amorphous indium zinc oxide (1:3 In:Zn) with one O replaced by N (parent site O, CN = 4: Zn 2.02 Å, In 2.11 Å, In 2.11 Å, In 2.45 Å, Fermi level: CBM, references: ½N2, ½O2) was studied in DD-PBE0 (remark: a learned potential made the glass; not checked against measurements, and a related check on crystals missed; a single hole may be bound too weakly; one site in one model), where its energy required to form the defect in charge state 0 equals 4.59 eV. Within r2SCAN on r2SCAN+rVV10 geometries, a Hf atom (bonded to 4 Cl, and to 2 N of the surface) of intact adsorbed HfCl4 on bare AlN(10-10) (coverage 1.08 per nm²) is found to have a Bader charge on Hf in the ground state of 2.34 e. MoZrSi in Pnma, orthorhombic (after r2SCAN structural relaxation, unit cell with b < a < c) was studied in r2SCAN + Boltzmann transport with a constant mean free path (remark: this method missed its lab check; a component's sign depends on the scattering that is assumed; the bands' parts of the mean Hall coefficient nearly cancel, so unequal scattering could change even its sign), where its 295 K ordinary Hall coeff. (low field, B along a, − for electrons, + for holes) equals 1.25 ×10⁻¹⁰ m³/C, its ordinary Hall effect (OHE) coefficient in a weak b-axis magnetic field at 295 K (negative for electrons) equals -3.65 ×10⁻¹⁰ m³/C, its low-field ordinary RH (295 K, H ∥ c) equals -0.658 ×10⁻¹⁰ m³/C and its direction-averaged initial slope dρ_H/dB of the ordinary Hall resistivity at 295 K (negative if electron-like) equals -1.02 ×10⁻¹⁰ m³/C. Within PBE0-D3(BJ) on r2SCAN+rVV10 geometries, the reaction Si-N + HBr → Si-Br + H-N of one molecule with one Si-N bond in hydrogenated amorphous silicon carbonitride (SiCN:H) with 39% H (modelled as Si36N22C28H54) (at one 1.76 Å bond picked for a low transition state, with the attacked Si bonded to 1 H, 1 N and 2 C, and the leaving N to 3 Si at angles of 112° and 128° to the bond) (remark: the same calculation in r2SCAN+rVV10 missed its lab check on reaction energies; the glass is a bond-switching model) is found to have an energy change on reaction, starting from the free gas and the gas-free glass (negative when favoured) of -0.27 eV. Within transition-state theory on HSE06-D3(BJ)//r2SCAN+rVV10, the reaction Ru(CO)3(tmm·H)* + H2 → Ru(CO)2(tmm·H)(H2)* + CO on amorphous SiO2 with 4.1 OH per nm², carrying the product of O-H* + Ru(tmm)(CO)3 → O-Ru(CO)3(tmm·H)* (1.45 nm² cell, gas at 10 Pa) (remark: not checked against measurements; a lower path may exist; one patch of a glass that a learned potential made; the ligand could probably leave far faster unaided; the slab has a lower form; with estimated vibrations) is found to have a log10 of the net rate per site in s⁻¹ at 150 °C, for this reaction in the absence of competing ones of -14.2, a log10 of the net rate per site in s⁻¹ at 250 °C, for this reaction in the absence of competing ones of -10.8, a log10 of the net rate per site in s⁻¹ at 350 °C, for this reaction in the absence of competing ones of -8.5 and a log10 of the net rate per site in s⁻¹ at 450 °C, for this reaction in the absence of competing ones of -6.8. Within HSE06 (partly with r2SCAN force constants) + T-matrix and Boltzmann transport, Mg on Sn's site in rutile SnO2 in P42/mnm (charge -2, no free-carrier scattering, 1e20 defects/cm³, averaged over directions) (remark: the same calculation in r2SCAN missed its lab check on dopants that give free carriers; the defect's scattering is probably a little low) is found to have a phonon thermal conductivity degradation (T = 300 K) of 20 % and a 1/κ_defective − 1/κ_pristine at 300 K of 5.3 m K/kW. Within HSE06-D3(BJ)//r2SCAN+rVV10, the etch step (*Si)2(*SiF)Si• + SF6(g) → (*Si)2(*SiF)SiF + SF5(g) (the dangling bond taking F from SF6) on F-terminated Si(100)-(2×1), one F per dimer atom (1.18 nm^2 surface supercell) (remark: not checked against measurements) is found to have an adsorption energy before reaction (negative if bound) of -0.24 eV and an energy of the separated products relative to the separated reactants of -1.23 eV. Within r2SCAN+rVV10, polar orthorhombic (Pca21) Hf0.5Zr0.5O2 with Ga on 6.25% of the cation sites and compensating vacancies on 1.56% of the O sites ((111) film at 0% biaxial strain, one quasi-random Hf15Zr15Ga2O63 cell, uniform polarization reversal with the polar and spacer layers swapping roles) (remark: not checked against measurements) is found to have an activation barrier for ferroelectric switching of 43.3 meV per formula unit, an end-point energy difference of the switching path (final minus initial) at fixed dopant arrangement of 21.3 meV per formula unit, a spontaneous polarization Ps (half the switched charge along c) of 44.9 μC/cm2 and a spontaneous polarization in the film thickness direction of 26.2 μC/cm2. Within r²SCAN, a Ga atom (neighbours O at 1.81, 1.83 and 1.88 Å; H at 1.66 Å; nearest metal Ga at 3.04 Å; 1.66 Å from the defect) at an O vacancy holding one H (charge +1; as H on metal; the missing O was bonded to 2 In and 1 Ga; nearest metals Ga at 1.9 Å, In at 2.2 Å, In at 2.4 Å, Ga at 3.0 Å and Ga at 3.4 Å) in amorphous ternary oxide containing indium and gallium in a mole ratio of 1 to 2 (remark: not checked against measurements; a learned potential made the glass; without the cell's charged background, about 0.2 eV higher per unit of positive charge; with the core hole its sign may differ) is found to have a Ga 1s binding energy shift in the initial-state approximation, relative to the Ga mean in the pristine film of 0.58 eV and a ΔEB(Ga 1s, initial state) with respect to the same site in the defect-free cell of 0.65 eV. Within optB88-vdW//r2SCAN+rVV10, the reaction MoCl5 → MoCl4* + Cl* at a full inhibitor layer of aniline (bound by aniline + OH* → C6H6N* + H2O; 2.7 per nm²), less one molecule per cell, on amorphous TiO2 with 4.1 OH per nm² (1.46 nm² cell) (remark: not checked against measurements; one patch of a glass that a learned potential made) is found to have a saddle-point energy relative to the isolated reactants of -0.78 eV, an activation energy Ea referenced to the adsorbed state of 1.04 eV, a shift of the transition-state energy by the inhibitor, inhibited less uninhibited surface, each at its best site of 0.51 eV and an adsorbed-product state energy with respect to the isolated reactants of -1.42 eV. An O vacancy holding one H (charge 0; as H on metal; the missing O was bonded to 1 In and 2 Ga; nearest metals Ga at 1.6 Å, Ga at 1.9 Å, In at 2.5 Å, Zn at 3.3 Å and In at 3.5 Å) in amorphous In-Ga-Zn oxide (In:Ga:Zn = 1:3:2) was studied in HSE06 on r2SCAN geometries (remark: not checked against measurements; a learned potential made the glass; it may ionize in a larger cell; this form is never the stable one in HSE06), where its second-moment width √M2 of the full In, Ga and H ESR hyperfine envelope equals 128.2 mT, its standard deviation of the full EPR spectrum due to In, Ga and H hyperfine splittings excluding the largest-contributing nucleus equals 78.9 mT and its spin PR (fraction of the ~170-atom supercell) equals 0.034. Within r2SCAN+rVV10, monoclinic (P21/c) Hf0.5Zr0.5O2 with Al on 6.25% of the cation sites and compensating vacancies on 1.56% of the O sites (clamped to the polar phase's (001) plane at -2% biaxial strain, in its own lowest orientation, one quasi-random Hf15Zr15Al2O63 cell) is found to have an effective CN of O of 3.3 and a mean bond length at O sites of 2.098 angstrom.